Simulation summary

When the gas-phase dissociative electron attachment e⁻ + SnH3(SMe) → SnH2(SMe) + H⁻ is calculated with B2GP-PLYP-D3(BJ)//ωB97X-D3(BJ) (remark: not checked against measurements), the thermochemical reaction threshold ΔE(0 K) is 2.49 eV. When the gas-phase dissociative electron attachment e⁻ + IF → I⁻ + F is calculated with CCSD(T)//ωB97X-D3(BJ) (remark: not checked against measurements), the thermochemical reaction threshold ΔE(0 K) is -0.23 eV. When the gas-phase dissociative ionization e⁻ + SiH2(NCMe) → SiH2 + MeCN⁺ + 2 e⁻ (NCMe: acetonitrile) is calculated with ωB97M-V//ωB97X-D3(BJ) (remark: not checked against measurements), the thermochemical reaction threshold ΔE(0 K) is 12.71 eV. We ran r2SCAN-D4//ωB97X-D3(BJ) on the Sb(OH)2⁺ + OH + 2e⁻ channel in electron ionization of gas-phase Sb(OH)3 (remark: not checked against measurements) and found that its thermochemical reaction threshold ΔE(0 K) is 11.17 eV. We ran r2SCAN-D4//ωB97X-D3(BJ) on the gas-phase dissociative electron attachment e⁻ + SiMe3Et → SiMe2Et⁻ + CH3 (remark: not checked against measurements) and found that its thermochemical reaction threshold ΔE(0 K) is 2.87 eV. When the gas-phase ion-pair formation e⁻ + nPrOH → CH3CH2CH2O⁺ (rearranged) + H⁻ + e⁻ (parent molecule: 1-propanol) is calculated with PBE0-D3(BJ)//ωB97X-D3(BJ) (remark: not checked against measurements), the thermochemical reaction threshold ΔE(0 K) is 9.79 eV. We ran r2SCAN-D4//ωB97X-D3(BJ) on the gas-phase dissociative ionization e⁻ + Ir(C5Me5)(CO)2 → Ir(C5Me5)(CO) + CO⁺ + 2 e⁻ (remark: not checked against measurements; a ground state's spin is unsure) and found that its thermochemical reaction threshold ΔE(0 K) is 16.85 eV. We ran ωB97M-V//ωB97X-D3(BJ) on the gas-phase dissociative ionization e⁻ + CF3OCH3 → CF3⁺ + OCH3 + 2 e⁻ (parent molecule: methyl trifluoromethyl ether) and found that its thermochemical reaction threshold ΔE(0 K) is 13.38 eV. We ran ωB97M-V//ωB97X-D3(BJ) on ion-pair production in the gas phase (e + RhH(CO)2 → CO⁺ + RhH(CO)⁻ + e) (remark: not checked against measurements) and found that its thermochemical reaction threshold ΔE(0 K) is 14.47 eV. When O atom elimination from WOCl4(C2H4) upon gas-phase electron capture to leave the WCl4(C2H4)⁻ anion is calculated with PBE0-D3(BJ)//ωB97X-D3(BJ) (remark: not checked against measurements), the thermochemical reaction threshold ΔE(0 K) is 2.38 eV. When electron-impact cracking of AsOCl2 gas to AsCl2⁺ + O + 2e⁻ is calculated with B2GP-PLYP-D3(BJ)//ωB97X-D3(BJ) (remark: not checked against measurements), the thermochemical reaction threshold ΔE(0 K) is 11.73 eV. When the gas-phase electron-impact dissociative ionization NH2OH + e⁻ → H⁺ + HONH + 2e⁻ (parent molecule: hydroxylamine) is calculated with r2SCAN-D4//ωB97X-D3(BJ), the thermochemical reaction threshold ΔE(0 K) is 16.95 eV. When O atom elimination from GaOBr upon gas-phase electron capture to leave the GaBr⁻ anion is calculated with CCSD(T)//ωB97X-D3(BJ) (remark: not checked against measurements), the thermochemical reaction threshold ΔE(0 K) is 2.90 eV. We ran r2SCAN-D4//ωB97X-D3(BJ) on the reaction SiH(NH2)2(g) + e⁻ → Si(NH2)2(g) + H⁻(g) (remark: not checked against measurements) and found that its thermochemical reaction threshold ΔE(0 K) is 1.22 eV. We ran ωB97M-V//ωB97X-D3(BJ) on the gas-phase dissociative ionization e⁻ + YH(OEt)2 → Y(OEt)2⁺ + H + 2 e⁻ (remark: not checked against measurements) and found that its thermochemical reaction threshold ΔE(0 K) is 8.36 eV. When the gas-phase dissociative electron attachment e⁻ + Te(OH)(OEt) → Te(OH)⁻ + OEt is calculated with CCSD(T)//ωB97X-D3(BJ) (remark: not checked against measurements; a structure keeps a stray imaginary mode), the thermochemical reaction threshold ΔE(0 K) is 0.65 eV.